First-principles data

Compound & Space group & Case & Method & Remark & Result \\
\hline
Ta3PtN & Pm-3m & on the lattice of V3PtN & rVV10 & - & density of states within about 0.2 eV of the Fermi level 0.599 states/eV per atom \\
rhombohedral Nb$_2$V$_3$Fe & R-3m & under biaxial strain of -3% in the (0001) plane & MS1 & - & density of states within about 0.2 eV of the Fermi level 0.906 states/eV per atom; energy relative to the unstrained cell 21.16 meV/atom; mean in-plane stress, positive in tension -8.107 GPa \\
Cd5SSe2Te2 & R3m & - & MGGAC & - & density of states within about 0.2 eV of the Fermi level 0.103 states/eV per atom \\
orthorhombic HfGe$_2$ (hafnium digermanide) & Cmcm & under uniaxial strain of +1% in the [001] direction & r2SCAN & - & density of states within about 0.2 eV of the Fermi level 0.258 states/eV per atom; energy relative to the unstrained cell 1.031 meV/atom; uniaxial stress, positive in tension 1.880 GPa \\
tetragonal TiNi$_2$Si$_2$ & I4/mmm & - & N12 & - & density of states within about 0.2 eV of the Fermi level 0.742 states/eV per atom \\
cubic ScAgZnAl & F-43m & - & r2SCAN & - & density of states within about 0.2 eV of the Fermi level 0.285 states/eV per atom; mean Fermi velocity 8.417 10⁵ m/s; Drude plasma energy (mean over directions) 5.657 eV; resistivity times mean free path, ρλ (mean over directions) 12.98 10⁻¹⁶ Ω m² \\
trigonal NiRhAl$_2$ & P3m1 & - & HSE12+SOC & - & density of states within about 0.2 eV of the Fermi level 0.366 states/eV per atom; mean Fermi velocity 5.960 10⁵ m/s \\
orthorhombic Hf$_2$V$_2$CN$_2$ & Imm2 & constrained to the Hf$_2$Nb$_2$CN$_2$ lattice & r2SCAN & - & density of states within about 0.2 eV of the Fermi level 0.541 states/eV per atom \\
tetragonal CsCd$_4$Bi$_3$ & P4/mmm & - & LDA & doubtful: it relaxed to a cell whose proportions differ from the given one's by over 8% & density of states within about 0.2 eV of the Fermi level 0.215 states/eV per atom \\
rhombohedral SnGe$_5$Si$_2$ & R3m & - & WC & - & density of states within about 0.2 eV of the Fermi level 0.027 states/eV per atom \\
Ge2Si3C3 & P3m1 & +4.5% shear strain between [11-20] and [1-100] & LDA & - & density of states within about 0.2 eV of the Fermi level 0.247 states/eV per atom; energy relative to the unstrained cell 9.577 meV/atom; shear stress 4.981 GPa \\
Zr3Ga & Pm-3n & - & MS-B86bl & - & density of states within about 0.2 eV of the Fermi level 1.068 states/eV per atom \\
tetragonal CaAgAs & I4/mmm & - & LDA & - & density of states within about 0.2 eV of the Fermi level 0.463 states/eV per atom \\
tetragonal V$_4$WC$_4$ & I4/m & - & revTPSS & - & density of states within about 0.2 eV of the Fermi level 0.485 states/eV per atom \\
cubic Ti$_2$CoSi & F-43m & - & PBEsol & - & density of states within about 0.2 eV of the Fermi level 0.373 states/eV per atom; mean Fermi velocity 1.327 10⁵ m/s; spin polarisation near the Fermi level 26.36 %; largest spin moment on one atom 1.388 μB \\
orthorhombic SrCaPt$_2$Ga & Imm2 & - & HISS+SOC & - & density of states within about 0.2 eV of the Fermi level 0.266 states/eV per atom \\
tetragonal Y$_4$Au$_3$Li & P4/mmm & under biaxial strain of -2.4% in the (001) plane & PBEsol & - & density of states within about 0.2 eV of the Fermi level 0.708 states/eV per atom; energy relative to the unstrained cell 9.925 meV/atom; mean in-plane stress, positive in tension -2.805 GPa \\
hexagonal MgZn$_5$ & P-6m2 & - & r2SCAN & - & density of states within about 0.2 eV of the Fermi level 0.230 states/eV per atom; Drude plasma energy (mean over directions) 7.686 eV; Drude plasma energy (in the basal plane) 7.832 eV; Drude plasma energy (along c) 7.385 eV; resistivity times mean free path, ρλ (mean over directions) 11.02 10⁻¹⁶ Ω m²; resistivity times mean free path, ρλ (in the basal plane) 10.75 10⁻¹⁶ Ω m² \\
rhombohedral In$_2$Ga$_3$N$_3$Bi$_2$ & R3m & - & HSE06 & - & density of states within about 0.2 eV of the Fermi level 0.265 states/eV per atom \\
tetragonal LaGa$_2$Ge$_2$ & I4/mmm & - & HISS & - & density of states within about 0.2 eV of the Fermi level 0.268 states/eV per atom \\
W2CSe2 & R-3m & - & rVV10 & - & density of states within about 0.2 eV of the Fermi level 0.401 states/eV per atom; elastic constant C11 125.0 GPa; elastic constant C12 126.8 GPa; elastic constant C13 27.31 GPa; elastic constant C33 62.20 GPa; elastic constant C44 8.28 GPa \\
tetragonal MgTaRh$_2$ & P4/mmm & - & PBEsol & - & density of states within about 0.2 eV of the Fermi level 0.737 states/eV per atom; mean Fermi velocity 3.829 10⁵ m/s; shear modulus (Hill average) 56.26 GPa; Young's modulus (Hill average) 148.4 GPa; elastic constant C11 191.1 GPa; elastic constant C12 100.0 GPa \\
YPd2P2 & P4/mmm & - & r2SCAN & - & density of states within about 0.2 eV of the Fermi level 0.399 states/eV per atom; Drude plasma energy (mean over directions) 5.605 eV; Drude plasma energy (in the basal plane) 4.660 eV; Drude plasma energy (along c) 7.128 eV; resistivity times mean free path, ρλ (mean over directions) 11.34 10⁻¹⁶ Ω m²; resistivity times mean free path, ρλ (in the basal plane) 15.97 10⁻¹⁶ Ω m² \\
tetragonal RuB (ruthenium monoboride) & I4$_1$md & - & MN15-L & - & density of states within about 0.2 eV of the Fermi level 0.586 states/eV per atom; mean Fermi velocity 3.360 10⁵ m/s \\